With rev-vdW-DF2, we obtain for 1,3-cyclohexadiene adsorbed on Ru(0001) precovered with 5.9 CH3 per nm² (1.02 nm² cell, chd: 1,3-cyclohexadiene) (remark: this method missed its lab check on clean surfaces) a chemisorption or physisorption energy (negative if bound) of -1.27 eV and a change in adsorption energy relative to the clean surface (positive = weaker binding) of 1.21 eV.

With rev-vdW-DF2, we obtain for H2O on EtCp-precovered Rh(111) (1.9 EtCp/nm²) (simulation cell of 1.57 nm² in the surface plane) (remark: this method missed its lab check on clean surfaces) a chemisorption or physisorption energy (negative if bound) of -0.44 eV.

With ωB97M-V//r²SCAN+rVV10, we obtain for aniline adsorbed on GaN(0001), with H on three in four of the top Ga atoms (molecularly adsorbed at 0.95 per nm²) (remark: not checked against measurements; the slab has an unscreened polarization field; a bond of the surface opens) an E_slab+ads − E_slab − E_ads,free of -2.06 eV.